First-principles data

MgV2O5 (Cmcm) by PBEsol+SOC => maximum atom-resolved spin moment 0.986 μ_B, largest magnitude of the atomic orbital moment μ$_L$ 0.028 μ_B
ordered In$_{0.2}$Ga$_{0.8}$P$_{0.4}$As$_{0.6}$ (No. 44) by PET-MAD-S 1.6 (machine-learned potential) => incompressibility 66 GPa
Au$_3$Pd (No. 139) by r²SCAN+SOC => calculated bandgap 0.00 eV
Sr2AgBi (P4/mmm), started as P4/mmm (form 1) by PET-OMAD-S (machine-learned potential) => C$_{44}$ 17.98 GPa, Voigt-Reuss-Hill Poisson ratio ν$_{VRH}$ 0.306, polycrystalline longitudinal elastic wave velocity v$_l$ 2.761 km/s, transverse elastic wave velocity in the polycrystal 1.460 km/s, θ$_D$ from the mean sound velocity 154.4 K
In$_5$Te$_6$ (No. 12), -1.5% biaxial strain in the (010) plane by PBEsol => D(E) averaged from about 0.4 eV below to about 0.4 eV above E$_F$ 0.294 states/eV per atom, strain energy 2.867 meV/atom, average of the two in-plane principal stresses (tension taken as positive) -1.085 GPa
HfSnPt$_2$S$_8$ (No. 12), C2/m order with 33% unlike pairs by r²SCAN => total energy with respect to the C2/m configuration with 67% unlike-atom pairs -31.80 meV/atom
ZrRe$_3$S$_5$Te$_3$ (No. 156) by r²SCAN+D3(BJ) => formation energy from the elements -0.41 eV/atom
Ge$_2$H$_4$O$_2$SSe (No. 7) by PBEsol (remark: doubtful: it includes the strain energy of another functional's geometry) => formation energy from the elements -0.25 eV/atom
CaPb2Te2Se (Immm) by HSE06 => calculated minimum direct energy gap 1.664 eV
LaYScAlO$_6$ (No. 146), +0.8% biaxial strain in the (0001) plane by MACE-MPA-0+D3(BJ) (machine-learned potential) => V/N 11.9 A^3/atom
AgInSeTe (No. 160) by r²SCAN (remark: doubtful) => mean magnitude of the group velocity on the Fermi surface 3.275 10⁵ m/s
Cu2HgSiS2Se2 (Fmm2) by PBEsol => formation energy from the elements -0.35 eV/atom